Computed values

t-HfO₂, substitutional iron impurity at the hafnium site, 6.25% Fe by HSE06 -> calculated widest DOS gap near the Fermi level E_F 2.136 eV, calculated E_LUMO − E_HOMO 2.136 eV, net spin magnetization integrated over the cell 4 μ_B, maximum local spin moment 3.384 μ_B [expt.: undoped HfO2 (phase not stated): band gap = 5.8 eV (approximate value)]
Hf2SnS2Se4 in P3m1, P substituting for Se (site 2 of 4), 1 in 16 by DSH -> calculated widest DOS gap near the Fermi level E_F 0.751 eV, calculated E_LUMO − E_HOMO 0.000 eV